DFT results

[r2SCAN+U fit to orders] MgCo2O3 (space group C2/m, monoclinic), transition: Curie: Curie-Weiss temperature from energy mapping = -64 K, magnon band width W_mag (fit to spin configurations) = 51 meV, D_sw (energy-mapping method) = 172 meV Å²
[r2SCAN+U fit to orders] MnRhO3 (space group R3, rhombohedral), transition: Curie: Curie-Weiss temperature from energy mapping = 771 K
[r2SCAN+U fit to orders] LiMnFeO3 (space group C222_1, orthorhombic), transition: Néel: Curie-Weiss temperature from energy mapping = -1363 K
[r2SCAN+U fit to orders] K5Co2F12 (space group C2/m, monoclinic), transition: Curie: Curie-Weiss temperature from energy mapping = -5 K
[r2SCAN+U+rVV10 fit to orders] FeCl2 (ferrous chloride) (space group C2/m, monoclinic), transition: Néel: Curie-Weiss temperature from energy mapping = 14 K [observed: FeCl2 (R-3m): Curie-Weiss temperature = 20.4 K (magnetic susceptibility)]
[r2SCAN+U fit to orders] BaMnO2 (space group P3_121, trigonal), transition: Néel: Curie-Weiss temperature from energy mapping = -384 K, magnon band width W_mag (fit to spin configurations) = 35 meV, spin-wave velocity v_sw from exchange constants fitted to different magnetic orders = 11.6 km s⁻¹
[r2SCAN fit to orders] Mn3Fe2O2F8 (space group P-42_1m, tetragonal), transition: Néel: Curie-Weiss temperature from energy mapping = -584 K
[r2SCAN+U fit to orders] Fe2O3 (ferric oxide) (space group C2/m, monoclinic), transition: Curie: Curie-Weiss temperature from energy mapping = -1346 K [observed: Fe2O3 (hematite, R-3c): Curie-Weiss temperature = -2000 K]
[r2SCAN fit to orders] NaCuFe2S4 (space group Pc, monoclinic), transition: Curie: Curie-Weiss temperature from energy mapping = -2322 K, magnon band width W_mag (fit to spin configurations) = 203 meV
[r2SCAN+U fit to orders] Ni3Cr2O6 (space group C2/m), transition: Curie: Curie-Weiss temperature from energy mapping = 95 K
[r2SCAN fit to orders] LiCrTe2 (space group Fd-3m, cubic), transition: Curie: Curie-Weiss temperature from energy mapping = 309 K, magnon band width W_mag (fit to spin configurations) = 93 meV
[r2SCAN+U fit to orders] RbCoO2 (space group I-42d), transition: Néel: Curie-Weiss temperature from energy mapping = -1448 K, magnon band width W_mag (fit to spin configurations) = 150 meV, spin-wave velocity v_sw from exchange constants fitted to different magnetic orders = 47.3 km s⁻¹
[r2SCAN fit to orders] Tl2MnFe2S5 (space group Imm2, orthorhombic), transition: Néel: Curie-Weiss temperature from energy mapping = -1769 K
[r2SCAN fit to orders] Rb2HgPdF6 (space group P2_1/c, monoclinic), transition: Néel: Curie-Weiss temperature from energy mapping = -296 K, magnon band width W_mag (fit to spin configurations) = 57 meV, spin-wave velocity v_sw from exchange constants fitted to different magnetic orders = 38.2 km s⁻¹
[r2SCAN+U fit to orders] HeCoF3 (space group P4/mbm, tetragonal), transition: Néel: Curie-Weiss temperature from energy mapping = -889 K, magnon band width W_mag (fit to spin configurations) = 105 meV, spin-wave velocity v_sw from exchange constants fitted to different magnetic orders = 35.1 km s⁻¹
[r2SCAN+U fit to orders] KMn3O4 (space group I-4, tetragonal), transition: Curie: Curie-Weiss temperature from energy mapping = -388 K, magnon band width W_mag (fit to spin configurations) = 43 meV